Simulation summary

PBEsol gives Ag5F4Br [I4/m] a DOS near E_F (about ±0.4 eV) of 0.274 states/eV per atom, a C11 of 91.60 GPa, a C12 of 82.89 GPa, a C13 of 38.36 GPa, a C33 of 84.00 GPa and a C44 of -12.57 GPa. v2-sregTM gives Al3GaN2As2 [Amm2] a DOS near E_F (about ±0.4 eV) of 0.160 states/eV per atom. r²SCAN gives cadmium copper oxide (CdCu2O3) [Pmmn] a DOS near E_F (about ±0.4 eV) of 0.285 states/eV per atom and a frequency of the highest optical mode at Γ in the computed cell of 577.0 cm-1. optPBE-vdW predicts that Fe2CoPt6Ni3 [C2/m] has a DOS near E_F (about ±0.4 eV) of 1.130 states/eV per atom, an electron spin polarization in an energy window around E_F of -53.61 %, a maximum local spin moment of 3.111 μ_B and a ΔE_mix vs. P4/mmm FePt2Ni and P4/mmm CoPt2Ni of 3.699 meV per atom.